DFT results

Task: estimate the DFT (LDA) result for ZnO (wurtzite), Cd content 8.33% of cation sites ((0001) film, +3% biaxial strain, one Zn44Cd4O48 SQS) (remark: not checked against measurements).
Answer: clamped static relative permittivity perpendicular to the c axis 10.50 and c-axis static dielectric constant, strain-clamped 11.43

Task: estimate the DFT-PBEsol result for wurtzite-type GaN with beryllium substituted on 25% and zirconium on 25% of the cation sites (stress-free, Ga24Be12Zr12N48 SQS supercell, one configuration) (remark: not checked against measurements).
Answer: clamped static relative permittivity perpendicular to the c axis 13.21 and c-axis static dielectric constant, strain-clamped 20.64